First-principles data

| compound | space group | case | method | remark | result |
|---|---|---|---|---|---|
| gas-phase addition of SiH<sub>2</sub>Cl<sub>2</sub> to WO<sub>2</sub>Cl<sub>2</sub> to form WO(SiH<sub>2</sub>ClO)Cl<sub>3</sub> | - | - | PW6B95-D3(BJ)//ωB97X-D3(BJ) | not checked against measurements | Δ‡H at 298 K (singlet PES, referenced to separated reactants) 36.2 kJ mol⁻¹ |
| Al<sub>3</sub>Zr<sub>4</sub> | P6/mmm | aluminum on the zirconium site, the 2e Zr site | r2SCAN + defect scattering theory | not checked against measurements | isotropic average of the dilute-limit defect resistivity per at.% 20.0 μΩ cm per at.%; a-axis residual resistivity per atomic percent in the dilute limit 22.7 μΩ cm per at.%; dilute-limit defect resistivity per at.% for current along c 14.5 μΩ cm per at.% |
| H/Si(001)-(2×1) | - | reaction SiHSiH3(g) + H* → SiH2(SiH3)* (insertion in a surface bond) at a surface Si atom, 2.36 nm² cell | RPBE//r2SCAN+rVV10 | not checked against measurements; a structure isn't fully relaxed | energy change on going from the separated reactants to the product -2.34 eV |
| RuAl(110) (clean surface) | - | surface Ru atom (bonded to 6 Al and 4 Ru, and to C of the adsorbate; 0.1 Å above the adsorbate-free surface's top heavy atom; one of 2 alike) beside reacted CF2 (split into CF (on Ru) and F (on Al)), coverage 1.00 per nm² | r2SCAN on r2SCAN+rVV10 geometries | other products may be lower | atoms-in-molecules (AIM) charge on Ru in the ground state -1.28 e; Bader charge on core-ionised Ru, counting the hole's positive charge -1.25 e |
| bare Mo(110) | - | one impact of a neutral 15 eV Ar atom, incident along the normal, aimed at a point 0.1 Å from the middle of the widest gap between the top atoms, on a line that passes 1.56 Å from Mo at the top and 1.72 Å from Mo at the top, slab at 0 K | r2SCAN molecular dynamics | one trajectory, not a mean | maximum depth reached by the incident Ar (zero at the highest slab atom, positive into the slab) -0.66 Å; smallest projectile–Mo internuclear distance during the collision 1.90 Å; max. recoil KE of any Mo slab atom 2.72 eV |
| theta-Al<sub>2</sub>O<sub>3</sub> | - | W<sub>i</sub> diffusion, path: the lowest for long-range travel along one line, charge +2 | DFT-PBEsol | not checked against measurements | migration barrier 1.10 eV |
| the reaction Ti(cyclo[CCHCHCHCH])* → Ti* + cyclo[CCHCHCHCH]* on Si-terminated C54-TiSi2(111) precovered with 2.2 Ti(Cp) per nm² | - | 1.82 nm² cell | harmonic transition-state theory on r2SCAN+rVV10//rev-vdW-DF2 | the same calculation in rev-vdW-DF2 missed its lab check on clean surfaces' barriers; the program warned about an electronic state; only an estimate, as no saddle converged | base-10 logarithm of the per-site reverse rate constant in s⁻¹ at 300 °C and unit coverages 10.2 |
| the aqueous cleavage of the Si-Si bond of SiF3-SiH3 (a cluster model of silicon) by HF2⁻ | - | 3 further explicit waters, etchant at 1 mol/L, associative path | LC-ωPBE-D3(BJ)/SMD//B3LYP-D4 | this method missed its lab check; in ωB97M-V/SMD it lies below a neighboring minimum, so is no barrier from that side | ΔG‡(TS1) vs. separated reactants (Si–F formation, 25 °C) 21.1 kJ mol⁻¹ |
| isolated neutral Ne–Y atom pair | - | lowest electronic state found, head-on collision, by centre-of-mass energy | scalar-relativistic r2SCAN | not checked against measurements | internuclear separation at closest approach for E = 1000 eV 0.4645 Å; internuclear separation at closest approach for E = 3000 eV 0.3032 Å |
| sinoite (Si<sub>2</sub>N<sub>2</sub>O) | - | aluminum incorporated on the silicon sublattice, charge 0, spin 1/2, about C1 symmetry, nucleus: Al with 1 O at 1.69 Å and 3 N at 1.80 to 1.93 Å, part of the defect, 1.93 Å from the atom with the most spin | PBEsol on HSE06 geometries | the isotropic part lacks core polarization | ²⁷Al isotropic hyperfine coupling constant -14.5 MHz; axial hyperfine coupling constant b of ²⁷Al with A∥ = a + 2b 0.32 MHz |
| an adlayer of TaCp on N-terminated ε-TaN(10-11) | - | 1.12 nm² cell | optB88-vdW//rev-vdW-DF2 | not checked against measurements | average formation energy per adsorbate with respect to solid Ta, CH<sub>4</sub> gas and H<sub>2</sub> gas, 0.9 adsorbates/nm² 3.89 eV; average formation energy per adsorbate with respect to solid Ta, CH<sub>4</sub> gas and H<sub>2</sub> gas, 1.8 adsorbates/nm² 3.85 eV; average formation energy per adsorbate with respect to solid Ta, CH<sub>4</sub> gas and H<sub>2</sub> gas, 2.7 adsorbates/nm² 3.90 eV; average formation energy per adsorbate with respect to solid Ta, CH<sub>4</sub> gas and H<sub>2</sub> gas, 3.6 adsorbates/nm² 3.93 eV; average formation energy per adsorbate with respect to solid Ta, CH<sub>4</sub> gas and H<sub>2</sub> gas, 4.5 adsorbates/nm² 4.54 eV |
| cubic BAs | F-43m | oxygen in an interstitial position, neutral, 1e20 defects/cm³, 300 K, relaxation-time approximation | HSE06 (partly with r2SCAN force constants) + T-matrix and Boltzmann transport | the same calculation in r2SCAN missed its lab check; from a small supercell, whose images affect the defect strongly; rough, as an atom is too loosely held to be harmonic | phonon frequency at 50% cumulative lattice thermal conductivity 3.7 THz; phonon mean-free-path threshold below which 50% of heat conduction occurs 330 nm |
| 4H-SiC | P63mc | B on C's site next to interstitial C, 4H polytype, charge 0, spin 1/2, on the quasi-cubic site of C, about Cs symmetry | DD-PBE0 on HSE06 geometries | this charge is never the stable one | integrated spin density summed over all B sites 0.08 electrons; integrated spin density summed over all C sites 0.63 electrons; integrated spin density summed over all Si sites 0.29 electrons |
| densified amorphous SiO2 | - | one H2 molecule, at one cell's lowest site, centred 2.64 Å from the nearest atom of the undisturbed glass, closest contact H to O 2.47 Å | r2SCAN+rVV10 | not checked against measurements; the glass is a bond-switching model | solution energy (relative to the free gas, negative if bound) -0.07 eV; solution-energy zero-point correction ΔE<sub>ZPE</sub> 0.12 eV |
| beta-Si3N4 | P63/m | vacancy of N, charge 0, spin 1/2, on the N site with 3 Si at a mean 1.73 Å, about Cs symmetry, nucleus: N with 3 Si at 1.73 to 1.74 Å, 1.74 Å from the atom with the most spin, mean of 2 alike | PBEsol on HSE06 geometries | - | isotropic part of the nitrogen-14 hyperfine tensor 16.6 MHz; dipolar hyperfine coupling T of ¹⁴N (A∥ = A<sub>iso</sub> + 2T) 2.12 MHz; ¹⁴N nuclear quadrupole coupling constant -2.12 MHz; integrated spin magnetization in the atom's Voronoi volume 0.045 electrons |
| diamond-cubic Ge | Fd-3m | Pd migration by the interstitial mechanism, path: the lowest for long-range travel, charge 0 | DFT-PBEsol | - | migration barrier 0.05 eV |
| monoclinic HfO<sub>2</sub> | - | carbon incorporated on the oxygen sublattice adjacent to carbon incorporated on the oxygen sublattice, charge 0, on the O site with 4 Hf at 2.14 to 2.25 Å and the O site with 3 Hf at 2.04 to 2.14 Å, atom: C with 1 C at 1.39 Å and 4 Hf at 2.14 to 2.49 Å, part of the defect | PBEsol ΔSCF on r2SCAN geometries | such values missed their lab check | C 1s core-level binding energy shift relative to interstitial C in charge state +4 -8.78 eV |
| H interstitial in amorphous In-Ga-Zn-O (In:Ga:Zn = 4:2:3) | - | charge -1, as a hydroxyl whose O is bonded to In at 2.11 Å, Zn at 2.17 Å, In at 2.27 Å, with the next O 1.64 Å from H | DFT (r2SCAN) | a learned potential made the glass; this method's wavenumbers just missed their lab check | harmonic O-H stretching frequency 2958 1/cm; interatomic distance of the O–H bond 1.003 Å; Bader charge of the hydrogen atom 0.63 e |
| aqueous-phase Si–N bond breaking by HF in silicon nitride modeled by the Si(NH<sub>2</sub>)<sub>2</sub>F-NHSiH<sub>3</sub> cluster | - | 2 further explicit waters, etchant at 1 mol/L, associative path | LC-ωPBE-D3(BJ)/SMD//B3LYP-D4 | this method missed its lab check | ΔG<sub>IM4</sub> relative to the sum of the isolated reactants (adduct, T = 25 °C) -45.2 kJ mol⁻¹; G<sub>rel</sub> of the product complex (25 °C, reference: infinitely separated reactants) -104.6 kJ mol⁻¹ |
| surface-bound TaBr<sub>3</sub> on aluminum-terminated Al<sub>3</sub>Ta(110) | - | - | rev-vdW-DF2 | this method missed its lab check | energy of adsorption (negative = exothermic) -4.22 eV; formation energy referenced to solid Ta and gas-phase HBr and H<sub>2</sub> -4.08 eV |
| ζ-Nb<sub>2</sub>O<sub>5</sub> | - | carbon incorporated on the oxygen sublattice, on the 8f site with 2 Nb neighbours at a mean 1.94 Å | DFT (r2SCAN) | a lower state may be missing | no. of unpaired electrons for defect charge +6 0.0; no. of unpaired electrons for defect charge -2 0.0 |
| hydroxylated rutile SnO2(110), with 4.7 terminal OH and 4.7 bridging OH per nm², after adsorbing 6.2 HF per nm² | - | 1.29 nm² cell | rev-vdW-DF2//r2SCAN+rVV10 | sensitive to the slab's thickness | vacuum-level shift ΔE<sub>vac</sub> from the unmodified surface, with the slab-interior potential as reference 0.37 eV |
| an N vacancy near the interface of h-BN on monolayer WSe2 | - | 1.9 Å into the h-BN from interface 1, total charge +2, reaction: H in the N vacancy → the vacancy + H on a nearby anion | HISS + transition-state theory with a kT/h prefactor | one path at one site in one model; not checked against measurements | order of magnitude, log10(k/s⁻¹), of the forward rate with zero-point vibrational energy correction at 125 °C -11.6; order of magnitude, log10(k/s⁻¹), of the forward rate with zero-point vibrational energy correction at 400 °C -1.3; zero-point-corrected log10 of the reverse reaction rate in s⁻¹ at 125 °C -5.6; zero-point-corrected log10 of the reverse reaction rate in s⁻¹ at 400 °C 2.2 |
| amorphous InGaZnO<sub>4</sub> quenched at 3 K/ps | - | H on metal at interstitial H (charge -1) | HSE06 on r2SCAN geometries | such values missed their lab check, which had only other elements; a learned potential made the glass; most sites include a lasting rearrangement of the glass; most sites probably have a lower form | size of the quadrupole coupling C_Q of ²H (mean over the 5 sites where it's bonded to 1 In and 1 Zn) 0.058 MHz; size of the quadrupole coupling C_Q of ²H (mean over the 3 sites where it's bonded to 1 In and 2 Zn) 0.035 MHz; size of the quadrupole coupling C_Q of ²H (mean over the 4 sites where it's bonded to 2 Zn) 0.048 MHz |
| clean (100)-oriented TiN surface | - | bis(tert-butylimido)bis(dimethylamido)molybdenum adsorbed on a full inhibitor layer of butanethiol (bound by BuSH → C4H9S* + ½ H2; 5.6 per nm²), 1.78 nm² cell | transition-state theory on optB88-vdW//r2SCAN+rVV10 | not checked against measurements; the reference layer relaxed to a lower form; with estimated vibrations | log10 of the rate constant for non-dissociative desorption in s⁻¹ at 150 °C 11.2; log10 of the rate constant for non-dissociative desorption in s⁻¹ at 250 °C 12.9 |
| single Cu adatom on the Cu_0.75Ge_0.25 surface alloy on Cu(100) (alloyed in the top layer only) | - | - | r2SCAN+rVV10 | the added element's arrangement is assumed | nearest Cu neighbor distance in the transition-state geometry of the most favorable hop 2.28 Å; adatom height at the transition state of the easiest hop, relative to the clean surface's outermost atom 1.68 Å; net atomic charge from Bader analysis at the saddle of the easiest hop 0.06 e; absolute Hirshfeld spin moment of the adatom at the saddle point of the easiest hop 0.00 Bohr magnetons |
| gaseous HfHCl2 | - | name: dichlorohydridohafnium | ωB97M-V without VV10//ωB97X-D3(BJ) | - | permanent electric dipole moment 0.16 D |
| SiH<sub>3</sub>I + SiH<sub>4</sub> → Si<sub>2</sub>H<sub>6</sub> + HI (silylation, gas phase) | - | - | transition-state theory with Eckart tunneling on ωB97M-V//ωB97X-D3(BJ) | not checked against measurements | log10 of the bimolecular rate constant in cm³/(molecule·s) at 100 °C (high-pressure limit) -43.2; log10 of the bimolecular rate constant in cm³/(molecule·s) at 200 °C (high-pressure limit) -36.6; log10 of the bimolecular rate constant in cm³/(molecule·s) at 300 °C (high-pressure limit) -32.2; log10 of the bimolecular rate constant in cm³/(molecule·s) at 400 °C (high-pressure limit) -29.1 |
| COOH on Al/Co-terminated CoAl(110) | - | - | rev-vdW-DF2 | - | closest O(ads)–Al(surf) contact 1.93 Å; closest O(ads)–Co(surf) contact 2.17 Å; closest C(ads)–Co(surf) contact 1.84 Å; closest C(ads)–Al(surf) contact 2.49 Å; largest O-C bond length inside the adsorbate 1.34 Å; oxygen–hydrogen bond length in the adsorbate 0.98 Å |
| interstitial-type H defect near the boundary of non-crystalline HfO<sub>2</sub> on non-crystalline In<sub>3</sub>GaZn<sub>2</sub>O<sub>8</sub> | - | 2.9 Å into the amorphous HfO2 from interface 2, bonded to 1 O at charge +1, bonded to 2 Hf + 1 Zn at charge -1 | hybrid DFT (HSE06) | one site in one model | total spin magnetic moment (q = +1) 0.00 Bohr magnetons; nearest-neighbor distance of the H atom, to O, charge state +1 0.981 Å; Q(H) from IAO analysis, charge state +1 0.38 e |
| Br<sub>2</sub>-induced oxidation in water of the Ga–P linkage in a Ga(OH)<sub>2</sub>(H<sub>2</sub>O)–PH<sub>2</sub> cluster representing GaP | - | 3 further explicit waters, etchant at 1 mol/L, multistep oxidation | ωB97M-V/SMD//B3LYP-D4 | this method missed its lab check; includes the metal's uptake of water; the metal may hold too few waters | ΔG of the reactant complex vs. separated reactants (25 °C) 10.1 kJ mol⁻¹; Gibbs energy of the first intermediate relative to the separated reactants (with the bond whole and no new group other than water on the metal after the oxidant has split, 25 °C) -136.1 kJ/mol; Gibbs energy of the second intermediate relative to the separated reactants (with the bond whole and no new group other than water on the metal after the oxidant has split, 25 °C) -152.7 kJ/mol; Gibbs energy of the third intermediate relative to the separated reactants (with the bond whole and a new group other than water on the metal after the oxidant has split, 25 °C) -164.3 kJ/mol; ΔG‡ of TS4 (Ga–P bond scission) measured from the separated reactants at 25 °C -157.0 kJ mol⁻¹; G<sub>rel</sub> of the product complex (25 °C, reference: infinitely separated reactants) -270.6 kJ mol⁻¹ |
| isolated neutral Br–Nb atom pair | - | lowest electronic state found, spin-unrestricted | scalar-relativistic r2SCAN | - | S² expectation value at an internuclear distance of 1.3 Å 1.01; S² expectation value at an internuclear distance of 1.4 Å 1.01; S² expectation value at an internuclear distance of 1.5 Å 1.01; S² expectation value at an internuclear distance of 1.6 Å 1.01; S² expectation value at an internuclear distance of 1.8 Å 6.01; S² expectation value at an internuclear distance of 2 Å 6.01 |